DFT results

## SrCa5Ga6 in Cmmm
r²SCAN results
mean net atomic charge of Sr from Bader analysis: 1.25 e
mean net atomic charge of Ca from Bader analysis: 1.31 e
mean net atomic charge of Ga from Bader analysis: -1.30 e

## Cd2OSe in Pnma
r²SCAN results
Cd 4d electron count per atom (filled states): 9.9
centre of gravity of the occupied Cd 4d states with respect to the Fermi energy: -7.87 eV
O 2p electron count per atom (filled states): 5.3
centre of gravity of the occupied O 2p states with respect to the Fermi energy: -2.84 eV
Se 4p electron count per atom (filled states): 5.2
centre of gravity of the occupied Se 4p states with respect to the Fermi energy: -2.14 eV

## PrSbO4 in P21/c
r²SCAN results
elastic tensor component C44: 111 GPa
elastic tensor component C55: 54.8 GPa
elastic tensor component C66: 3.9 GPa
elastic tensor component C15: 1.9 GPa
elastic tensor component C25: 7.2 GPa
elastic tensor component C35: -7.1 GPa

## CaPt2Si3 in C2/m
r²SCAN results
total DOS at the Fermi energy calculated with SOC: 0.21 per eV per atom
cohesive energy with SOC: 5.12 eV per atom